Calculated properties

With r2SCAN, we obtain for TaFe3Ir4Sb4 in P-43m a bulk modulus of 160 GPa.
With r²SCAN+rVV10, we obtain for SrMo6Se6 in P-1 a bulk modulus of 50 GPa.
Calculations on Li4MnTe3 in P-3m1 with r²SCAN+rVV10 yield a bulk modulus of 25 GPa.
Calculations on YFeRhSi$_2$ in P4/nmm, No. 129 with r2SCAN yield a bulk modulus of 135 GPa.
With r2SCAN, we obtain for V$_2$Pd$_2$Pt in Immm, No. 71 a bulk modulus of 190 GPa.
Calculations on Pb2ScOsO6 in R3 with r2SCAN yield a bulk modulus of 29 GPa.
Calculations on La$_6$Co$_5$GeC$_5$ in P$\bar{1}$, No. 2 with r2SCAN yield a bulk modulus of 90 GPa.
With PBEsol, we obtain for LiMgSc$_5$V$_2$N$_8$ in P3m1, No. 156 a bulk modulus of 200 GPa.